First-principles data

1T-SnSe₂, two-dimensional structure, 2-layer by DFT-LDA → calculated smallest direct gap 0.877 eV [experiment: bulk SnSe2 (CdI2 type (C6), P-3m1): smallest direct gap = 1.62 eV (direct transition, optical absorption)]
Sr₂NbTiO₆ in P4/mmm, neutral vacancy on the oxygen sublattice (next to 2 Nb), 30-atom simulation cell by DFT (PBE) → density of states within about 0.4 eV of the Fermi level 0.278 states/eV per atom